Formula  System  Functional  Remark  Result
interstitial C at the coincidence interface of B20 CoSi(001) with bcc Ta(110)  one solute atom per 1.15 nm², matched at 6:15 surface cells, rotated by 1°, Ta strained by 2.7% and -3.2%  DFT (PBEsol)  not checked against measurements; an idealized interface, with no sites tried inside the Ta; the interface was relaxed in a higher electronic state  segregation energy from an interstitial site in bulk CoSi (negative if bound) (most stable site) -5.11 eV
O interstitial at the coincidence-site-lattice interface between B20 CoSi(001) and N-terminated TiN(111)  most stable interstitial site, one solute atom per 1.15 nm², matched at 6:15 surface cells, rotated by 0°, TiN strained by 1.5% and -2.4%  r2SCAN meta-GGA  not checked against measurements; an idealized interface, with no sites tried inside the TiN; may not be fully relaxed; the host has moments that may be an artifact; the interface was relaxed in a higher electronic state  segregation energy from an interstitial site in bulk CoSi (negative if bound) -3.32 eV
interstitial O at the coincidence interface of B20 CoSi(001) with Ru(0001)  one solute atom per 0.96 nm², matched at 5:15 surface cells, rotated by 11.6°, Ru strained by 2.5% and -1.4%  r2SCAN meta-GGA  not checked against measurements; an idealized interface, with no sites tried inside the Ru; may not be fully relaxed; the host has moments that may be an artifact; the interface was relaxed in a higher electronic state  segregation energy from an interstitial site in bulk CoSi (negative if bound) (most stable site) -1.85 eV
interstitial C at the coincidence interface of B20 CoSi(001) with Ta-terminated WC-type TaN(0001)  most stable interstitial site, one solute atom per 1.54 nm², matched at 8:21 surface cells, rotated by 0°, TaN strained by -0.5% and -1.5%  r2SCAN meta-GGA  not checked against measurements; an idealized interface, with no sites tried inside the TaN; the host has moments that may be an artifact; the interface was relaxed in a higher electronic state  segregation energy from an interstitial site in bulk CoSi (negative if bound) -3.79 eV